V2Mo3O14 (Pc) | r2SCAN+U (remark: without LO-TO splitting) | ω_max(Γ): 1066 cm⁻¹
ordered PbZr0.5Ti0.5O3 (P4mm) | HSE06 (remark: without LO-TO splitting) | ω_max(Γ): 788 cm⁻¹